Formula	Space group	Functional	Result
monoclinic Ca5C2Se	Cm, monoclinic	DFT-r2SCAN	G-modulus 13.8 GPa; Young's modulus of elasticity 35.6 GPa; Poisson's ratio ν 0.29; D_calc 2.16 g/cc; inverse volume compressibility 28.0 GPa; universal anisotropy index A^U 0.81
triclinic C4H7K3O12P2	P-1, triclinic	r2SCAN+rVV10	C44 8.9 GPa; C55 8.5 GPa; C66 11.4 GPa; C14 -4.5 GPa; C15 6.7 GPa; C16 0.1 GPa
tetragonal Nb3Ta2Hf	P4/mmm, tetragonal	DFT-r2SCAN	Ta–Nb nearest-neighbor distance 2.82 Å; Hf–Nb nearest-neighbor distance 2.99 Å
Mn2GeC	P63/mmc	DFT-r2SCAN	imaginary dielectric function ε_2 (interband only) at 3 eV 20; imaginary dielectric function ε_2 (interband only) at 5 eV 12
monoclinic HgAg2SiTeS3	Cm, monoclinic	r2SCAN+rVV10	⟨V_Bader⟩(Ag) 21.4 Å³; ⟨V_Bader⟩(Hg) 25.7 Å³; ⟨V_Bader⟩(Si) 8.0 Å³; ⟨V_Bader⟩(Te) 35.1 Å³; ⟨V_Bader⟩(S) 26.1 Å³
orthorhombic CrFr2Se2	Ibam, orthorhombic	r2SCAN+rVV10	mean Bader charge on francium atoms 0.76 e; mean Bader charge on chromium atoms 1.02 e; mean Bader charge on selenium atoms -1.27 e
tetragonal PtFr2H4	I4/mmm, tetragonal	r2SCAN shifted to the HSE06 gap + spin-orbit coupling	optical absorption edge at 1 μm⁻¹ (direct transitions only) 3.09 eV; computed onset–gap separation (E_onset − E_gap) 0.15 eV; optical absorption edge at 10 μm⁻¹ (direct transitions only) 4.11 eV; α_dir(589 nm) 0.00 per μm; η_max of an ideal 0.5 μm thick solar cell (direct transitions only) 3.2 %
orthorhombic TeI3Br	Pmn2_1, orthorhombic	r2SCAN+rVV10	computed bandgap 1.29 eV
cubic AlRhLi2	F-43m, cubic	DFT-r2SCAN	unscreened free-carrier plasma energy ħω_p 6.72 eV; lowest plasmon energy ħω_pl 5.56 eV; plasmonic FOM (−Re ε/Im ε) at 633 nm 0.77; total solar absorptance of an opaque surface 28 %; visible light transmittance of a 10 nm film 31 %; ⟨ε_2^inter⟩ (800–2500 nm) 27
monoclinic Sn2Cu2Sr	C2/m, monoclinic	DFT-r2SCAN	ω_p 4.86 eV; v_F,rms 7.38 ×10⁵ m/s; λ × ρ_0 15.9 ×10⁻¹⁶ Ω m²; minimum plasma frequency 4.06 eV; maximum plasma frequency 5.34 eV; ρλ product along the best axis 13.9 ×10⁻¹⁶ Ω m²
Zr4N	Cmce	DFT-r2SCAN	compression modulus 118 GPa
tetragonal InCuRh2B	P4/mmm, tetragonal	DFT-r2SCAN	unscreened free-carrier plasma energy ħω_p 4.63 eV; smallest principal value of unscreened ħω_p 3.97 eV; lowest plasmon energy ħω_pl 14.56 eV; total solar absorptance of an opaque surface 50 %; visible light transmittance of a 10 nm film 29 %; hyperbolic window width 0.00 eV
tetragonal CrGaMgO4	P4_122, tetragonal	r2SCAN+U	⟨V_Bader⟩(Mg) 5.2 Å³; ⟨V_Bader⟩(Ga) 6.9 Å³; ⟨V_Bader⟩(Cr) 7.7 Å³; ⟨V_Bader⟩(O) 13.2 Å³
cubic AuAs2	Pa-3, cubic	DFT-r2SCAN	⟨V_Bader⟩(Au) 21.0 Å³; ⟨V_Bader⟩(As) 20.1 Å³
tetragonal ZrP2S6	P4_2/m, tetragonal	DFT-r2SCAN	Pugh's ductility index (B/G) 1.73; v_l 4.16 km s⁻¹; transverse sound velocity 2.37 km s⁻¹; mean sound speed 2.64 km s⁻¹; T_Debye 270 K; glass limit of κ_lat 0.59 W m-1 K-1
monoclinic Zn3LiF8	Cm, monoclinic	DFT-HSE06	computed single-spin-channel band gap 7.30 eV